scalar-relativistic PBE0 gives an isolated neutral Al–Ni atom pair (lowest potential curve found, separated-atom asymptote set to zero) (remark: not checked against measurements) a V(r = 0.2 Å) of 6962.5 eV, a V(r = 0.25 Å) of 4439.3 eV, a V(r = 0.3 Å) of 2899.7 eV, a V(r = 0.35 Å) of 1955.3 eV, a V(r = 0.4 Å) of 1364.8 eV and a V(r = 0.45 Å) of 978.4 eV.

scalar-relativistic ωB97M-V gives an isolated pair of neutral Mn and Rh atoms (lowest electronic state found, relative to the separate atoms) (remark: not checked against measurements) a V(r = 1.2 Å) of 38.24 eV, a V(r = 1.3 Å) of 22.63 eV, a V(r = 1.4 Å) of 13.56 eV, a V(r = 1.5 Å) of 7.934 eV, a V(r = 1.6 Å) of 4.114 eV and a V(r = 1.8 Å) of 0.474 eV.

scalar-relativistic MP2 predicts that an isolated neutral Kr–Cs atom pair (lowest potential curve found, separated-atom asymptote set to zero) (remark: not checked against measurements) has a V(r = 0.9 Å) of 393.2 eV, a V(r = 1 Å) of 266.1 eV, a V(r = 1.1 Å) of 186.3 eV, a V(r = 1.2 Å) of 132.6 eV, a V(r = 1.3 Å) of 95.53 eV and a V(r = 1.4 Å) of 69.58 eV.

scalar-relativistic PBE0 predicts that an isolated neutral Fe–La atom pair (lowest potential curve found, separated-atom asymptote set to zero) (remark: not checked against measurements) has a V(r = 0.3 Å) of 8938.8 eV, a V(r = 0.35 Å) of 5998.8 eV, a V(r = 0.4 Å) of 4198.2 eV, a V(r = 0.45 Å) of 2968.9 eV, a V(r = 0.5 Å) of 2111.7 eV and a V(r = 0.6 Å) of 1138.9 eV.

scalar-relativistic r2SCAN gives an isolated pair of neutral F and Bi atoms (lowest electronic state found, relative to the separate atoms) (remark: not checked against measurements) a V(r = 0.6 Å) of 657.5 eV, a V(r = 0.7 Å) of 385.3 eV and a V(r = 0.8 Å) of 235.9 eV.

scalar-relativistic ωB97M-V predicts that an isolated neutral Zr–Sb atom pair (lowest potential curve found, separated-atom asymptote set to zero) (remark: not checked against measurements) has a V(r = 1.4 Å) of 50.87 eV, a V(r = 1.5 Å) of 34.37 eV, a V(r = 1.6 Å) of 23.30 eV, a V(r = 1.8 Å) of 9.304 eV, a V(r = 2 Å) of 2.247 eV and a V(r = 2.2 Å) of -0.927 eV.

scalar-relativistic Hartree-Fock predicts that an isolated neutral B–Tl atom pair (lowest potential curve found, separated-atom asymptote set to zero) (remark: not checked against measurements; lacks spin-orbit coupling, which matters here) has a V(r = 1.4 Å) of 10.64 eV, a V(r = 1.5 Å) of 6.857 eV, a V(r = 1.6 Å) of 4.226 eV, a V(r = 1.8 Å) of 1.206 eV and a V(r = 2 Å) of -0.031 eV.

scalar-relativistic MP2 gives an isolated neutral Co–La atom pair (lowest potential curve found, separated-atom asymptote set to zero) (remark: not checked against measurements) a V(r = 0.45 Å) of 3045.7 eV, a V(r = 0.5 Å) of 2167.4 eV, a V(r = 0.6 Å) of 1177.2 eV, a V(r = 0.7 Å) of 682.6 eV, a V(r = 0.8 Å) of 399.2 eV and a V(r = 0.9 Å) of 230.7 eV.

scalar-relativistic MP2 gives an isolated neutral Ni–Xe atom pair (lowest potential curve found, separated-atom asymptote set to zero) (remark: not checked against measurements; less sure, as one determinant describes the pair poorly) a V(r = 2.8 Å) of -0.090 eV.

scalar-relativistic ωB97M-V predicts that an isolated neutral Na–Ge atom pair (lowest potential curve found, separated-atom asymptote set to zero) (remark: not checked against measurements) has a V(r = 0.45 Å) of 959.5 eV, a V(r = 0.5 Å) of 707.5 eV, a V(r = 0.6 Å) of 414.6 eV, a V(r = 0.7 Å) of 252.4 eV, a V(r = 0.8 Å) of 150.9 eV and a V(r = 0.9 Å) of 91.18 eV.

scalar-relativistic LDA gives an isolated pair of neutral He and Cu atoms (lowest electronic state found, relative to the separate atoms) (remark: not checked against measurements) a V(r = 0.25 Å) of 773.9 eV, a V(r = 0.3 Å) of 497.7 eV, a V(r = 0.35 Å) of 333.2 eV, a V(r = 0.4 Å) of 231.3 eV, a V(r = 0.45 Å) of 165.8 eV and a V(r = 0.5 Å) of 122.0 eV.

scalar-relativistic Hartree-Fock predicts that an isolated neutral N–Ag atom pair (lowest potential curve found, separated-atom asymptote set to zero) (remark: not checked against measurements) has a V(r = 0.15 Å) of 10785.4 eV, a V(r = 0.2 Å) of 6315.0 eV, a V(r = 0.25 Å) of 3942.8 eV, a V(r = 0.3 Å) of 2574.7 eV, a V(r = 0.35 Å) of 1758.3 eV and a V(r = 0.4 Å) of 1251.5 eV.